Simulation summary

According to r2SCAN meta-GGA, the (110) surface plane of Mg2Ir5ZnB2 [#127] has a ΔE_ads of undissociated CO at the r²SCAN level of -2.49 eV.